Crystal & Space group & Case & Theory & Remark & Result \\
\hline
Cd2Ge3O8 & #12 & - & PBEsol & - & cell volume per atom 11 Å³ per atom \\
RhNiP & #129 & - & MACE-MPA-0 (machine-learned potential) & - & bulk elastic modulus 236 GPa \\
Cu4Hg2SnGeSe8 & #38 & [010], [100] shear strain component = +2.25% & r2SCAN & - & nearest-neighbor distance averaged over all atoms 2.457 Å; longest Se–neighbour distance in the first coordination sphere 2.709 Å \\
Sc6CuTeSe & #189 & - & r2SCAN & - & cell volume per atom 21 Å³ per atom \\
ZnGaAlS4 & #82 & (001) in-plane biaxial strain of -2.4% & PBEsol & doubtful & directionally averaged hole effective mass (harmonic mean) 0.501 m0 \\
Nb6Mo & #148 & - & PET-OMAD-S (machine-learned potential) & without LO-TO splitting & maximum zone-center phonon frequency (no LO-TO splitting) 196 cm-1 \\
MnO & #8 & under 6 GPa & HSE06 & - & net magnetic moment μ 0.0 μB per atom \\
In2SnS5 & #1 & - & TM & - & directionally averaged hole effective mass (harmonic mean) 0.917 m0 \\